Calculations on the (110) surface of CaGaI3 (space group C2/m) (12.9 Å film) with HSEsol yield a computed band gap of 3.8 eV.
Calculations on the (001) surface of Y-Pd-Ga compound YPd₂Ga (space group Pnma) (8.3 Å thick) with WC yield a density of states within about 0.2 eV of the Fermi level of 0.520 states/eV per atom.
With DFT-PBEsol, we obtain for the Ti-W-Ru compound Ti₃WRu₂ (space group P4/mmm) a bulk modulus of 225 GPa.
Calculations on a thin (110)-oriented layer of Ti-Mo compound TiMo₂ (ca. 11 Å thick, outermost titanium exchanged for tantalum) with HSE12s+SOC yield a computed band gap of 0.0 eV.
With DFT-r2SCAN, we obtain for La substituting for Ba in BaNi3 (space group P63/mmc) (1 in 8) a substitution energy of -0.8 eV.
With DFT-r2SCAN, we obtain for Au substituting for Zn (3-fold site) in CdZnSiO4 (space group Cm) (1 in 4) a lattice constant a of 10.64 Å, a lattice constant b of 5.628 Å, a lattice constant c of 6.251 Å, a mean distance from the doped site to its 3 nearest neighbours of 2.038 Å and a change in volume per atom of 1.641 %.
With DFT-HSE06, we obtain for Sc₅Sb₄Se (100) (space group Immm) (8.1 Å thick) a density of states within about 0.2 eV of the Fermi level of 0.356 states/eV per atom.
Calculations on a neutral Se vacancy in CaCu2Bi2O4Se2 (space group I4/mmm) (33-atom cell) with DFT-r2SCAN yield a density of states within about 0.4 eV of the Fermi level of 0.470 states/eV per atom.
Calculations on the (11-20) surface of yttrium gallium selenide (Y₂Ga₂Se) (space group R-3m) (6.1 Å thick) with DFT-HSE06 (remark: doubtful: it includes the strain energy of another functional's geometry) yield a surface energy of 1.2 J/m2.
With DFT-PBEsol, we obtain for neutral V(Na) in sodium cerium selenide (NaCeSe₂) (space group R-3m) (periodic cell with 28 atoms) a mean outward shift of the defect site's first shell of neighbours of 0.064 Å and a largest shift of a host atom of 0.064 Å.
With r²SCAN+D3(BJ)-ATM, we obtain for the (110) surface of YScCu (space group I4mm) (14.1 Å film) a work function of 3.0 eV.
With DFT-HSE06, we obtain for BaPtAuBiSb (010) (space group P2₁/m) (7.2 Å thick) (remark: doubtful: it includes the strain energy of another functional's geometry) a surface energy of 0.6 J/m2.